Within HSE06, Cl on C's site in C in Fd-3m (net spin 1 μB at charge +2 and 2 μB at charge +1) (remark: the spin is unsure; such energies were too low in their lab check) is found to have a vertical luminescence energy for conduction-band electron capture, initial defect charge +2 of 3.42 eV, a vertical photoionization energy for electron emission from charge state +1 of 4.63 eV, a classical (Franck-Condon) emission energy for radiative hole capture at charge +1 of 0.66 eV and a vertical valence-band-to-defect transition energy, initial charge +2 of 1.88 eV.

Within HSE06, aluminum incorporated on the yttrium sublattice in cubic yttria (Y site, CN = 6 (O), d_avg = 2.28 Å, M = 1 μB (q = +1), 0 μB (q = 0)) (remark: such energies were too low in their lab check) is found to have a vertical luminescence energy for conduction-band electron capture, initial defect charge +1 of 3.52 eV.

N on O's site next to a vacancy of O in β-Ga2O3 in C2/m (on the O site with 4 Ga neighbours at a mean 2.01 Å and the O site with 4 Ga neighbours at a mean 2.01 Å, net spin 1 μB at charge +2 and 0 μB at charge +1, in a metastable form at charge +2) was studied in r2SCAN (remark: such energies were too low in their lab check), where its vertical luminescence energy for conduction-band electron capture, initial defect charge +2 equals 1.31 eV.

Within HISS, the hydrogen–indium complex (H_{i}–In_{Hf}) in baddeleyite-type hafnia (total magnetic moment 0 μB for q = 0 and 1 μB for q = -1) (remark: one charge is never the lowest (negative U); the host also self-traps holes; such values missed their lab check) is found to have a classical (Franck-Condon) emission energy for radiative hole capture at charge -1 of 5.24 eV.

Titanium incorporated on the hafnium sublattice in hafnon (hafnium orthosilicate) (total magnetic moment 0 μB for q = 0 and 1 μB for q = -1) was studied in HISS (remark: such values missed their lab check), where its vertical luminescence energy for conduction-band electron capture, initial defect charge 0 equals 3.23 eV, its vertical photoionization energy for electron emission from charge state -1 equals 5.33 eV, its classical (Franck-Condon) emission energy for radiative hole capture at charge -1 equals 2.88 eV and its vertical valence-band-to-defect transition energy, initial charge 0 equals 4.98 eV.

Within HISS, the vacancy–fluorine complex (V_{O}–F_{O}) in corundum (aluminum oxide) (total magnetic moment 1 μB for q = +2 and 0 μB for q = +1) (remark: the pair isn't bound at some charges; such values missed their lab check) is found to have a vertical luminescence energy for conduction-band electron capture, initial defect charge +2 of 3.36 eV, a vertical photoionization energy for electron emission from charge state +1 of 6.86 eV, a classical (Franck-Condon) emission energy for radiative hole capture at charge +1 of 2.59 eV and a vertical valence-band-to-defect transition energy, initial charge +2 of 6.09 eV.

Within HISS, germanium incorporated on the zinc sublattice in zinc-blende ZnTe (total magnetic moment 1 μB for q = +1 and 0 μB for q = 0) (remark: such values missed their lab check) is found to have a vertical luminescence energy for conduction-band electron capture, initial defect charge +1 of 1.33 eV, a vertical photoionization energy for electron emission from charge state 0 of 1.91 eV, a classical (Franck-Condon) emission energy for radiative hole capture at charge 0 of 0.72 eV and a vertical valence-band-to-defect transition energy, initial charge +1 of 1.30 eV.

Carbon incorporated on the oxygen sublattice in baddeleyite (zirconium dioxide) (O site, CN = 3 (Zr), d_avg = 2.09 Å, M = 0 μB (q = +4), 1 μB (q = +3)) was studied in r2SCAN (remark: it has rearranged away from the named sites; the host also self-traps holes; such energies were too low in their lab check), where its classical (Franck-Condon) emission energy for radiative hole capture at charge +3 equals 0.62 eV and its vertical valence-band-to-defect transition energy, initial charge +4 equals 2.89 eV.

Within r2SCAN, the selenium–boron complex (Se_{Si}–B_{Si}) in diamond cubic silicon in Fd-3m (total magnetic moment 0 μB for q = +1 and 1 μB for q = 0) (remark: such energies were too low in their lab check) is found to have a vertical luminescence energy for conduction-band electron capture, initial defect charge +1 of 0.21 eV, a vertical photoionization energy for electron emission from charge state 0 of 0.26 eV, a classical (Franck-Condon) emission energy for radiative hole capture at charge 0 of 0.51 eV and a vertical valence-band-to-defect transition energy, initial charge +1 of 0.56 eV.

Carbon incorporated on the lanthanum sublattice in hexagonal lanthana in P-3m1 (total magnetic moment 1 μB for q = -2 and 2 μB for q = -3, metastable configuration at q = -3) was studied in HISS (remark: it has rearranged away from the named sites; one charge is never the lowest (negative U); the same atoms are lower as another defect; the host also self-traps holes; such values missed their lab check), where its classical (Franck-Condon) emission energy for radiative hole capture at charge -3 equals 4.49 eV.

Within DD-r2SCAN, technetium incorporated on the silicon sublattice in quartz (silicon dioxide) in P3221 (total magnetic moment 4 μB for q = -1 and 3 μB for q = -2) (remark: such values missed their lab check) is found to have a vertical luminescence energy for conduction-band electron capture, initial defect charge -1 of 0.43 eV, a vertical photoionization energy for electron emission from charge state -2 of 2.65 eV, a classical (Franck-Condon) emission energy for radiative hole capture at charge -2 of 7.93 eV and a vertical valence-band-to-defect transition energy, initial charge -1 of 10.15 eV.

Rhodium incorporated on the titanium sublattice in antiferrodistortive STO (total magnetic moment 3 μB for q = +2 and 2 μB for q = +1) was studied in HISS (remark: depends on the cell's size; may include a distortion of the host itself; such values missed their lab check), where its vertical luminescence energy for conduction-band electron capture, initial defect charge +2 equals 2.59 eV and its vertical valence-band-to-defect transition energy, initial charge +2 equals 1.47 eV.

Zn on In's site in bixbyite In2O3 in Ia-3 (on the In site with 6 O neighbours at a mean 2.19 Å, net spin 2 μB at charge +1 and 1 μB at charge 0) was studied in HISS (remark: the same atoms are lower as another defect; such values missed their lab check), where its vertical luminescence energy for conduction-band electron capture, initial defect charge +1 equals 1.18 eV.

Within DD-r2SCAN, F on O's site in HfZrO4 in Pc (on the O site with 1 Hf + 2 Zr neighbours at a mean 2.11 Å, net spin 1 μB at charge 0 and 0 μB at charge -1) (remark: a lower electronic state was found; the host also self-traps holes; such values missed their lab check) is found to have a classical (Franck-Condon) emission energy for radiative hole capture at charge -1 of 4.43 eV.

Copper incorporated on the magnesium sublattice in periclase (magnesia) (total magnetic moment 1 μB for q = 0 and 0 μB for q = -1) was studied in HISS (remark: such values missed their lab check), where its vertical luminescence energy for conduction-band electron capture, initial defect charge 0 equals 1.90 eV, its vertical photoionization energy for electron emission from charge state -1 equals 4.92 eV, its classical (Franck-Condon) emission energy for radiative hole capture at charge -1 equals 2.89 eV and its vertical valence-band-to-defect transition energy, initial charge 0 equals 5.91 eV.

Within r2SCAN, germanium incorporated on the phosphorus sublattice in zinc-blende gallium(III) phosphide (total magnetic moment 1 μB for q = 0 and 0 μB for q = -1) (remark: depends on the cell's size; such energies were too low in their lab check) is found to have a vertical luminescence energy for conduction-band electron capture, initial defect charge 0 of 1.61 eV, a vertical photoionization energy for electron emission from charge state -1 of 1.76 eV, a classical (Franck-Condon) emission energy for radiative hole capture at charge -1 of 0.09 eV and a vertical valence-band-to-defect transition energy, initial charge 0 of 0.24 eV.

Within HISS, a titanium vacancy in rutile titania in P42/mnm (total magnetic moment 1 μB for q = -1 and 0 μB for q = -2, metastable configuration at q = -2) (remark: one charge is never the lowest (negative U); depends on the cell's size; the host also self-traps holes; such values missed their lab check) is found to have a classical (Franck-Condon) emission energy for radiative hole capture at charge -2 of 0.46 eV and a vertical valence-band-to-defect transition energy, initial charge -1 of 3.98 eV.

Technetium incorporated on the aluminum sublattice in wurtzite aluminum nitride in P63mc (total magnetic moment 2 μB for q = +2 and 1 μB for q = +1) was studied in r2SCAN (remark: such energies were too low in their lab check), where its vertical luminescence energy for conduction-band electron capture, initial defect charge +2 equals 2.73 eV, its vertical photoionization energy for electron emission from charge state +1 equals 4.06 eV, its classical (Franck-Condon) emission energy for radiative hole capture at charge +1 equals 0.85 eV and its vertical valence-band-to-defect transition energy, initial charge +2 equals 2.17 eV.

Within r2SCAN, magnesium incorporated on the silicon sublattice in beta-silicon carbide (total magnetic moment 1 μB for q = -1 and 0 μB for q = -2) (remark: such energies were too low in their lab check) is found to have a vertical luminescence energy for conduction-band electron capture, initial defect charge -1 of 0.41 eV and a vertical valence-band-to-defect transition energy, initial charge -1 of 1.31 eV.